Al₂CTe in #160, point defect v_Al (q = 0) (4-fold site), 28-atom supercell, referenced to the pure elements / DFT (PBEsol) / defect formation energy 1.92 eV
MoB2, (11-20) film, about 11 Å thick / DFT (PBEsol) / workfunction 5.31 eV
TaC, (11-20) film, about 11 Å thick, with P for the outermost C / DFT (PBEsol) / workfunction 4.44 eV
AlN, point defect Cd_Al, on 1 of 18 sublattice sites / DFT-LDA / total spin magnetic moment of the cell 0.969 μB / largest local spin magnetic moment μ_spin 0.061 μB